Computed values

corundum-type O3Ti2, -1% [11-20] uniaxial strain by GFN1-xTB (tight binding) -> density of states within about 0.2 eV of the Fermi level 1.792 states/eV per atom, energy relative to the unstrained cell 0.450 meV/atom, uniaxial stress, positive in tension -1.651 GPa
InPbTe (space group R-3m, #166) by rev-vdW-DF2 -> density of states within about 0.2 eV of the Fermi level 0.224 states/eV per atom
CaCuO2 (space group Cmcm), on the lattice of SrCuO2 by LDA -> density of states within about 0.2 eV of the Fermi level 0.177 states/eV per atom
ordered AgI0.5Br0.5 (space group P4/mmm, #123) by PBE (remark: doubtful) -> density of states within about 0.2 eV of the Fermi level 0.050 states/eV per atom
GaInMn2Ni4 (space group R-3m, #166), [1-100] axis strained by -3.6%, remaining dimensions unchanged by r²SCAN -> density of states within about 0.2 eV of the Fermi level 0.621 states/eV per atom, spin polarisation near the Fermi level -41.52 %, largest spin moment on one atom 3.681 μB
zinc-blende VN (space group F-43m) by WC -> density of states within about 0.2 eV of the Fermi level 1.076 states/eV per atom, mean Fermi velocity 2.347 10⁵ m/s, energy relative to the rocksalt structure 193.0 meV/atom
PbSnY6 (space group P4/mmm, #123) by LDA -> density of states within about 0.2 eV of the Fermi level 1.351 states/eV per atom
C15 Co2Ti (space group Fd-3m, #227) by PBE -> density of states within about 0.2 eV of the Fermi level 1.355 states/eV per atom
CoSi (space group Fm-3m) by PBE -> density of states within about 0.2 eV of the Fermi level 0.760 states/eV per atom, mean Fermi velocity 4.243 10⁵ m/s, energy relative to the P213 structure 708.4 meV/atom
HfN3Nb2 (space group I4/mmm, #139), -1% [001] uniaxial strain by PBEsol -> density of states within about 0.2 eV of the Fermi level 0.367 states/eV per atom, energy relative to the unstrained cell 2.079 meV/atom, uniaxial stress, positive in tension -5.876 GPa
AuCrTe2 (space group P-3m1, #164) by PBE -> density of states within about 0.2 eV of the Fermi level 0.354 states/eV per atom, mean Fermi velocity 5.222 10⁵ m/s, spin polarisation near the Fermi level 29.65 %, largest spin moment on one atom 3.220 μB
C3Si3Sn2Zr2 (space group P3m1, #156) by PBEsol -> density of states within about 0.2 eV of the Fermi level 0.531 states/eV per atom
HgSeSnTe (space group Pm, #6), +0.8% (100) biaxial strain by r²SCAN (remark: doubtful: the k-mesh, or the interpolation on it, may be too coarse) -> density of states within about 0.2 eV of the Fermi level 0.394 states/eV per atom
AlBi3Sc2 (space group P-6m2, #187) by r2SCAN+rVV10 -> density of states within about 0.2 eV of the Fermi level 0.283 states/eV per atom
LiZn (space group Fd-3m) by PBE -> density of states within about 0.2 eV of the Fermi level 0.314 states/eV per atom, mean Fermi velocity 9.986 10⁵ m/s, shear modulus (Hill average) 26.40 GPa, Young's modulus (Hill average) 65.82 GPa, elastic constant C11 58.14 GPa, elastic constant C12 35.90 GPa
CaCoNiP2 (space group I-4m2, #119) by PBEsol -> density of states within about 0.2 eV of the Fermi level 0.724 states/eV per atom, spin polarisation near the Fermi level -27.10 %, largest spin moment on one atom 0.457 μB
MoP2 (space group C2/m, #12) by PBE -> density of states within about 0.2 eV of the Fermi level 0.227 states/eV per atom
AlBBiP (space group R3m, #160), at 4 gigapascals by RPBE+SOC -> density of states within about 0.2 eV of the Fermi level 0.309 states/eV per atom, mean Fermi velocity 8.914 10⁵ m/s
Ga2B2N3P (space group P3m1) by MS2 -> density of states within about 0.2 eV of the Fermi level 0.218 states/eV per atom
CdSiSeTe2, sheet, +1% uniaxial strain in its plane, at right angles to a shortest lattice vector by PBE (remark: doubtful) -> density of states within about 0.2 eV of the Fermi level 0.369 states/eV per atom
CoMoSi (space group P-62m, #189) by WC -> density of states within about 0.2 eV of the Fermi level 1.107 states/eV per atom
CoNiSi4 (space group R-3m), -1.5% uniaxial strain along [0001] by revTPSS -> density of states within about 0.2 eV of the Fermi level 0.174 states/eV per atom
WNbS2Se2 (space group P3m1), +1.5% biaxial strain in the (0001) plane by GFN1-xTB (tight binding) -> density of states within about 0.2 eV of the Fermi level 0.795 states/eV per atom, energy relative to the unstrained cell 4.220 meV/atom, mean in-plane stress, positive in tension 2.396 GPa
Co2HfSi2 (space group I4/mmm, #139) by PBEsol -> density of states within about 0.2 eV of the Fermi level 0.505 states/eV per atom, Drude plasma energy (mean over directions) 4.459 eV, Drude plasma energy (in the basal plane) 3.714 eV, Drude plasma energy (along c) 5.662 eV, resistivity times mean free path, ρλ (mean over directions) 12.22 10⁻¹⁶ Ω m², resistivity times mean free path, ρλ (in the basal plane) 16.27 10⁻¹⁶ Ω m²
Mo2ReS3Se3, 2D sheet, in-plane strain: -0.75%, biaxial by r²SCAN (remark: doubtful: the average over energy may be far from the value at the Fermi level itself, and can even change the other way) -> density of states within about 0.2 eV of the Fermi level 0.558 states/eV per atom
Ag4GaMn2Sn (space group R-3m, #166) by PBE -> density of states within about 0.2 eV of the Fermi level 0.341 states/eV per atom, spin polarisation near the Fermi level -19.08 %, largest spin moment on one atom 3.925 μB
CrNbSe4 (space group Cmmm, #65) by r²SCAN -> density of states within about 0.2 eV of the Fermi level 0.363 states/eV per atom, spin polarisation near the Fermi level 53.11 %, largest spin moment on one atom 2.860 μB
NbS2, 2D sheet, in-plane strain: +3%, biaxial by PBE -> density of states within about 0.2 eV of the Fermi level 0.664 states/eV per atom
CoPdGe2 (space group P21), -3% biaxial strain in the (001) plane by PBE -> density of states within about 0.2 eV of the Fermi level 0.512 states/eV per atom
GeNi2Si3Zr2 (space group Pm, #6), using the Ti2Ni2GeSi3 cell parameters by WC -> density of states within about 0.2 eV of the Fermi level 0.543 states/eV per atom
C2NbSi (space group P3m1, #156) by r²SCAN -> density of states within about 0.2 eV of the Fermi level 0.575 states/eV per atom, mean Fermi velocity 3.008 10⁵ m/s
A15 Nb3Sb, -1% (111) biaxial strain by r²SCAN -> density of states within about 0.2 eV of the Fermi level 0.529 states/eV per atom, energy relative to the unstrained cell 3.337 meV/atom, mean in-plane stress, positive in tension -2.971 GPa